DFT results

1T-tin disulfide, -1.5% (0001) biaxial strain, out-of-plane dimension fixed | DFT (LDA) | electron effective mass m* 0.31 m₀